DFT results

PBEsol gives La₆Ti₃O₂ (I4/mmm) a near-Fermi-level density of states (DOS, window half-width ≈ 0.4 eV) of 1.185 states/eV per atom, an arithmetic mean of the Voigt and Reuss shear moduli of 20.95 GPa, an aggregate Young's modulus Y (VRH) of 51.86 GPa, an elastic modulus C11 of 77.88 GPa, an elastic modulus C12 of 35.56 GPa and an elastic modulus C13 of 8.34 GPa.
HSE06+D3(BJ) gives TiPt₃S₆Te₂ (P3m1) a near-Fermi-level density of states (DOS, window half-width ≈ 0.4 eV) of 0.456 states/eV per atom, a spin polarization P close to the Fermi level of 16.11 % and a largest local spin magnetic moment μ_spin of 0.228 Bohr magnetons.
PBEsol gives TiNb₂Al₉ (P3̄m1) a near-Fermi-level density of states (DOS, window half-width ≈ 0.4 eV) of 0.556 states/eV per atom, an arithmetic mean of the Voigt and Reuss shear moduli of 72.41 GPa, an aggregate Young's modulus Y (VRH) of 181.9 GPa, a highest zone-center phonon frequency of the computed cell of 351.8 cm-1, a ΔH_mix relative to TiAl₃ (Pm3̄m) and NbAl₃ (Pm3̄m) of -1.775 meV per atom and a Poisson's ratio (Hill) of 0.256.
PBEsol gives ZrPt₈ (I4/mmm) a near-Fermi-level density of states (DOS, window half-width ≈ 0.4 eV) of 0.831 states/eV per atom.
PBEsol gives LuSc₃Ti₂Co₆ (Cm) a near-Fermi-level density of states (DOS, window half-width ≈ 0.4 eV) of 0.678 states/eV per atom, a spin polarization P close to the Fermi level of 10.58 %, a largest local spin magnetic moment μ_spin of 0.538 Bohr magnetons and a ΔH_mix relative to Sc₂TiCo₃ (Cmmm) and Lu₂TiCo₃ (Cmmm) of 5.953 meV per atom.
r²SCAN predicts that BaRh2GeAs (Fmm2) has a near-Fermi-level density of states (DOS, window half-width ≈ 0.4 eV) of 0.469 states/eV per atom.
vdW-DF3-opt2 predicts that BaZn₂AlSi (Fmm2) has a near-Fermi-level density of states (DOS, window half-width ≈ 0.4 eV) of 0.342 states/eV per atom.
rMS-RPBEl predicts that ordered Ca₂IrIn₀.₅Ga₀.₅N (I4/mmm) has a near-Fermi-level density of states (DOS, window half-width ≈ 0.4 eV) of 0.463 states/eV per atom.
r²SCAN predicts that Ta₈CuRuRh₂ (I4/mmm) has a near-Fermi-level density of states (DOS, window half-width ≈ 0.4 eV) of 0.835 states/eV per atom.
HSE06 gives WTe₃Se₈ (R3̄m) (at 3 GPa) a near-Fermi-level density of states (DOS, window half-width ≈ 0.4 eV) of 0.302 states/eV per atom.
HSE12s gives HfSnTe₄ (P1̄) a near-Fermi-level density of states (DOS, window half-width ≈ 0.4 eV) of 0.332 states/eV per atom.
r²SCAN+SOC predicts that Rb₃WS₄ (I4̄3m) has a near-Fermi-level density of states (DOS, window half-width ≈ 0.4 eV) of 0.574 states/eV per atom.